Simulation summary

Q: What does HSE give for the (001) surface of VTaO4 [P21/c] (10.0 Å film)?
A: The electron affinity is 3.62 eV.

Q: What does SG4 give for a neutral He interstitial in K3Cu3P2 [R-3m] (32-atom cell, from the pure elements) (remark: doubtful: it includes the strain energy of another functional's geometry)?
A: The formation energy is 0.76 eV.